Ni3In4Sn [P4mm]; PBEsol; formation energy from the elements -0.10 eV/atom
niobium diphosphide (NbP2) [C2/m], -1% biaxial strain in the (010) plane; SG4; E_strain 4.387 meV/atom; direction-averaged in-plane stress σip (positive for tension) -4.391 GPa
Sr2SiGeH12 [R-3m]; PBEsol; V/N 9.7 A^3/atom
Fe6ZrGe4 [R-3m], spins 120° order; WC; net spin moment 0.00 μ_B/atom